We ran r2SCAN+SOC on CaAu2Si2 (space group I4/mmm) (r2SCAN structure) and found that its areal ballistic conductance for transport normal to the (001) plane is 0.522 ×10¹⁵ S/m², its areal ballistic conductance for transport normal to the (100) plane is 0.480 ×10¹⁵ S/m², its areal ballistic conductance for transport normal to the (110) plane is 0.469 ×10¹⁵ S/m², its areal ballistic conductance for transport normal to the (101) plane is 0.487 ×10¹⁵ S/m² and its areal ballistic conductance for transport normal to the (111) plane is 0.471 ×10¹⁵ S/m².
When HfOsSi (space group P-62m, no. 189) (structure optimized with r2SCAN) is calculated with LAK, the areal ballistic conductance for transport normal to the (0001) plane is 0.811 ×10¹⁵ S/m², the areal ballistic conductance for transport normal to the (10-10) plane is 0.262 ×10¹⁵ S/m², the areal ballistic conductance for transport normal to the (11-20) plane is 0.260 ×10¹⁵ S/m² and the areal ballistic conductance for transport normal to the (10-11) plane is 0.708 ×10¹⁵ S/m².
When SrPdCd2 (space group Cmcm, no. 63) (DFT-r2SCAN optimised structure, a_0 < c_0 < b_0) is calculated with LAK, the areal ballistic conductance for transport normal to the (111) plane is 0.517 ×10¹⁵ S/m².
When LuOsB2 (space group Pnma, no. 62) (r2SCAN cell and atomic positions, with c > a > b) is calculated with r2SCAN+SOC, the areal ballistic conductance for transport normal to the (111) plane is 0.171 ×10¹⁵ S/m².